Simulation summary

We ran r2SCAN on r2SCAN+rVV10 geometries on a C atom (bonded to 3 H and C) of intact adsorbed BuOH on dried amorphous SiO2, with strained, exposed Si and 1.4 free OH per nm² (coverage 0.69 per nm²) (remark: one small patch, and a learned potential made the glass; the surface is metastable, as it has a lower form) and found that its ground-state q_Bader(C) is 0.02 e, its Bader charge of C with the core hole (hole charge included) is -1.07 e and its extra electrons in the adsorbate's Bader volumes with the core hole relative to the ground state (overestimate of charge transfer) is 0.05.
We ran BEEF-vdW on rev-vdW-DF2 geometries on an ordered monolayer of the thiol C7H8S (R-SH → RS* + ½ H2, R = benzyl) on (110) face of bare tungsten (molecular coverage 4.72 nm⁻², 2 per periodic cell) (remark: not checked against measurements) and found that its reaction energy per molecule relative to the uncoated surface and gas-phase molecules (negative = favorable) is -2.30 eV and its bare-substrate work function is 5.06 eV.